Simulation summary

compound	space group	system	theory	result
Zn3BeTe4	P-43m, No. 215	-	HSE06	calculated min. direct gap 2.68 eV; crystallographic density D_x 5.46 g/cc; energy relative to competing phases 16 meV/atom
calcium ferrite-type NaTi2O4	-	-	r2SCAN	current spin polarization (I_maj − I_min)/(I_maj + I_min) 100 %; minimum plasma frequency over all directions 0.64 eV; ω_p (maximum over directions) 2.62 eV; resistivity–mean free path product 39.8 10⁻¹⁶ Ω m²; resistivity–mean free path product along the most favorable axis 17.1 10⁻¹⁶ Ω m²; ρ_0λ along the worst transport axis 123.4 10⁻¹⁶ Ω m²
MgZrN2	I41/amd	-	Boltzmann equation in r2SCAN+rVV10	proportion of κ_L due to wave-like phonon tunnelling at room temperature (Boltzmann equation, r2SCAN) 3.25 %; lattice thermal conductivity anisotropy ratio κ_max/κ_min at room temperature (BTE, r2SCAN) 1.25; lowest directional κ_L at room temperature (r2SCAN+vdW) 11.6 W/mK; r2SCAN BTE mode-averaged phonon linewidth normalized by frequency at room temperature 1.65 %; directionally averaged lattice thermal conductivity κ_L at room temperature from the r2SCAN phonon BTE 13.54 W/mK
BaMg4Si2	Cmmm	-	r2SCAN	net spin moment 0.00 μ_B/atom
In2AlP3	I-4m2, No. 119	-	a calculation of effective masses (r2SCAN on HSE06's structure, without spin-orbit coupling)	m*_DOS,e 0.17 m0; m*_DOS,h 1.02 m0; average effective mass of holes 0.46 m0; minimum energy separation to the next conduction band for states near the CBM 0.34 eV; effective electron mass m_n* in the direction of lowest mass 0.14 m0; heaviest principal electron mass 0.27 m0
RbAgO2	Cmcm	-	HSE06	calculated VBM–CBM gap 2.75 eV
Li2Ni7Ga3	Fmmm	-	r2SCAN	cell volume per atom 11.1 A^3/atom
1T-RhTe2	-	-	r2SCAN, from the Fermi surface	average Drude plasma frequency calculated with r2SCAN 5.39 eV
Ca4S3	R-3m, No. 166	-	rev-vdW-DF2	net spin moment 0.00 μ_B/atom
K4ZnBi2	C2221	-	r2SCAN	ΔH_f -0.49 eV atom⁻¹
Sc4TiN5	I4/m, No. 87	double counting: following, bands: r2scan, kelvin: 600, wavelength: 633	r2SCAN+DMFT at 600 K with no U on the anions	paramagnetic gap from the DMFT optics calculation 0.0 eV; 633 nm optical reflectivity within DMFT 14 %; DMFT absorption coefficient at 633 nm 6.4 per μm; conductivity spectral weight from 0 to 0.5 eV in DMFT, normalised to its band-theory value 103 %; DMFT-calculated solar-weighted absorptance of the optically smooth metal 60 %; daylight transmittance at a film thickness of 10 nm from dynamical mean-field theory 74.1 %
Hg4CdTeSe4	I-4m2, No. 119	-	HSE06	ΔH_f -0.39 eV atom⁻¹
AgCd2AlTe4	I-42m, No. 121	-	DD-RSH-CAM with spin-orbit coupling	calculated VBM–CBM gap 1.92 eV
Ag2InGaSe4	I-4, No. 82	-	MPB, on r2SCAN with the gap of HSE06	minimum pitch between two waveguides at 1550 nm 1400 nm
Sc4Te3(611) slab	I-43d, No. 220	-	r2SCAN	surface energy σ 0.76 J/m²
LaHfN2	R-3m	-	r2SCAN	bulk elastic modulus 195 GPa